DFT-r2SCAN predicts that F segregated to the coincidence interface between Ru(0001) and Si-terminated 3C-SiC(111) (one solute atom per 0.76 nm², with SiC strained 1.4% and 1.4% to fit a 4:3 surface-cell match at 30° rotation) (remark: not checked against measurements; an idealized interface, with no sites tried inside the SiC) has a segregation energy from a substitutional site in bulk Ru (negative if bound) (most stable site) of -3.04 eV.
DFT-r2SCAN gives Mo at the coincidence boundary between Ru (0001) and TiN (001) (solute on an Ru site 3.1 Å from the interface, one per 1.01 nm², 16:11 cell match, 4.3° rotation, TiN strain 3.1% and -0.2%) (remark: not checked against measurements; an idealized interface, with no sites tried inside the TiN) a segregation energy from a substitutional site in bulk Ru (negative if bound) of -0.33 eV.
r2SCAN+rVV10 predicts that Mn at the coincidence interface of Ru(0001) with two sheets of graphene (substituting on the most compressed Ru site, one solute atom per 0.82 nm², matched at 13:16 surface cells, rotated by 13.9°, graphene strained by -1% and -1%) (remark: not checked against measurements; an idealized interface, with no sites tried inside the graphene) has a segregation energy from a substitutional site in bulk Ru (negative if bound) of -0.52 eV.
DFT-r2SCAN gives P impurity at the Ru(0001)/Ti(0001) CSL interface (most favorable interstitial site, one solute per 1.01 nm² of interface, 16:13 coincidence of surface cells, twist angle 13.9°, in-plane strains of 2.2% and 2.2% in Ti) (remark: not checked against measurements; an idealized interface, with no sites tried inside the Ti; a lower structure may exist) a segregation energy from a substitutional site in bulk Ru (negative if bound) of -1.50 eV.
DFT-r2SCAN predicts that hcp Ru (10-13)[1-210] symmetric tilt grain boundary containing Ag (Ru-site substitution at the loosest site, GB area per solute 0.67 nm²) (remark: this method missed its lab check) has a segregation energy from a substitutional site in bulk Ru (negative if bound) of -0.74 eV.
DFT-r2SCAN gives interfacial Pd in the Ru(0001)/bcc-Ta(110) coincidence-lattice supercell (solute replacing Ru at its most open site, area per solute 0.76 nm², 6:5 surface unit-cell matching, misorientation 19.5°, Ta ε = 0.2% / -1.8%) (remark: not checked against measurements; an idealized interface, with no sites tried inside the Ta) a segregation energy from a substitutional site in bulk Ru (negative if bound) of -0.48 eV.